[DFT-PBE] BiInAu₃Ag [P-6m2, No. 187], using the AgCu₃InBi cell parameters: density of states within about 0.2 eV of the Fermi level = 0.294 states/eV per atom
[DFT (r2SCAN)] BiFeSrPbO₆ [F-43m, No. 216], at a pressure of 9 GPa (remark: not the ground state): density of states within about 0.2 eV of the Fermi level = 0.075 states/eV per atom, spin polarisation near the Fermi level = 30.93 %, largest spin moment on one atom = 4.001 μB
[AM05] Sr2TiRuO6 [I4/m], +1.6% biaxial strain in the (001) plane: density of states within about 0.2 eV of the Fermi level = 0.339 states/eV per atom, spin polarisation near the Fermi level = -31.33 %, largest spin moment on one atom = 1.273 μB
[DFT-PBEsol] Cu3Au-type InPt₃: density of states within about 0.2 eV of the Fermi level = 0.741 states/eV per atom, mean Fermi velocity = 3.975 10⁵ m/s